[r2SCAN, harmonic] KSbB2O6 (space group Cc, No. 9): minimum optical phonon frequency at q = 0 (r2SCAN, imaginary given as negative) = 70 cm⁻¹, highest zone-centre mode frequency from r²SCAN, neglecting LO–TO splitting = 1413 cm⁻¹, DFT (r2SCAN) frequency of the lowest-lying period-doubling lattice mode (imaginary taken as negative) = 28 cm⁻¹, largest-magnitude imaginary frequency in the r2SCAN phonon spectrum (shown as negative, 0 if none) = 0 cm⁻¹, highest lattice vibrational frequency from the r2SCAN meta-GGA = 1507 cm⁻¹, mean phonon wavenumber at the r²SCAN level = 526 cm⁻¹
[r2SCAN, harmonic] La-Ru compound La2Ru (space group Pnma, No. 62): minimum optical phonon frequency at q = 0 (r2SCAN, imaginary given as negative) = 53 cm⁻¹, highest zone-centre mode frequency from r²SCAN, neglecting LO–TO splitting = 167 cm⁻¹, DFT (r2SCAN) frequency of the lowest-lying period-doubling lattice mode (imaginary taken as negative) = 28 cm⁻¹, largest-magnitude imaginary frequency in the r2SCAN phonon spectrum (shown as negative, 0 if none) = 0 cm⁻¹, highest lattice vibrational frequency from the r2SCAN meta-GGA = 167 cm⁻¹, mean phonon wavenumber at the r²SCAN level = 90 cm⁻¹